DFT results

MS0 gives a neutral Te vacancy (site 5 of 8) in CdZnTe2 [R3m] (48-atom cell, from the pure elements) (remark: doubtful: it includes the strain energy of another functional's geometry) a ΔEf of 2.33 eV.
PBEsol predicts that the Cd_Al defect in tetragonal Sr3AlO4F [I4/mcm, no. 140] (sublattice concentration 1/4) (remark: doubtful: two programs disagree under PBEsol) has a substitution energy E_sub of 7.39 eV.
optPBE-vdW gives a (11-20)-oriented surface of rhombohedral potassium hexafluorobromate (KBrF6) [R-3m, no. 166] (film 3.8 angstroms in thickness) an ionization energy of 8.37 eV.
HSE06 gives a (010)-oriented surface of monoclinic copper germanate (CuGeO3) [P21/c, no. 14] (film 10.1 angstroms in thickness) (remark: doubtful: two programs disagree under PBEsol) a maximum spin magnetic moment on a single atom of 0.761 μB.
r2SCAN+D3(BJ) predicts that the As_Se defect (site 4 of 5) in trigonal Mo3VS3Se5 [P3m1, no. 156] (sublattice concentration 1/15) has a density of states within about 0.4 eV of the Fermi energy of 0.284 states/eV per atom, an electron spin polarization in an energy window around EF of -9.64 %, a total spin moment per cell of 2.991 μB and a maximum spin magnetic moment on a single atom of 1.032 μB.
PBEsol predicts that Bi substituting for S (next to 1 S) in BaPd2S4 [P21/m] (1 in 16) has a total spin moment per cell of 1 μB and a maximum spin magnetic moment on a single atom of 0.230 μB.
r2SCAN predicts that UIrGa5 [P4/mmm] has a density of states within about 0.4 eV of the Fermi energy of 0.653 states/eV per atom.
SG4 gives a (100)-oriented surface of tetragonal TiNi2Al5 [I4/mmm, no. 139] (film 5.9 angstroms in thickness) a calculated E_gap of 0.00 eV.